Task: estimate the LDA result for ScZnAlO$_{4}$ (R3m, no. 160) (-3.6% uniaxial strain along [0001]).
Answer: energy relative to the unstrained cell 10.32 meV/atom and uniaxial stress, positive in tension -8.502 GPa

Task: estimate the r²SCAN result for zinc-blende gallium nitride (F-43m, no. 216) (+2.25% uniaxial strain along [111]).
Answer: energy relative to the unstrained cell 6.597 meV/atom and uniaxial stress, positive in tension 8.292 GPa

Q: What does PBEsol give for GaAl4P5 (I-4) (+0.8% biaxial strain in the (001) plane)?
A: The energy relative to the unstrained cell is 0.997 meV/atom and the mean in-plane stress, positive in tension is 1.002 GPa.

Q: What does Stillinger-Weber (force field) give for Cd2Zn4S3Se3 (P3m1) (+1% biaxial strain in the (10-10) plane, other dimensions held)?
A: The energy relative to the unstrained cell is 2.346 meV/atom and the mean in-plane stress, positive in tension is 1.641 GPa.